Simulation summary

Ta diffusion in bulk Ir
functional: RPBE
remark: the same calculation in r2SCAN missed its lab check
migration barrier of the pair of substitutional Ta and a vacancy on Ir sites: 2.65 eV